CeYH2I4 (P-6m2) by r2SCAN+rVV10 -> electron density of states mass 19 m_e, effective density of conduction states at 300 K 2.1e+21 per cm³, distance to the next conduction band of its spin 0.00 eV, distance to the conduction bottom of the other spin 0.67 eV, hole mass 35 m_e, hole density of states mass 9.1 m_e
KCe2NbO6 (C2/m) by r2SCAN+U -> net magnetic moment 0.00 μB/atom
Cu2Au6Ge (C2/m) by r2SCAN meta-GGA -> electrons per atom (filled shells, Ge 4p) 3.0, band centre from the Fermi level (filled shells, Ge 4p) -4.45 eV
Na7Fe3O8 (P-1) by r2SCAN + SOC -> magnetic anisotropy constant 0.051 MJ/m³, magnetic anisotropy energy 0.026 meV per magnetic atom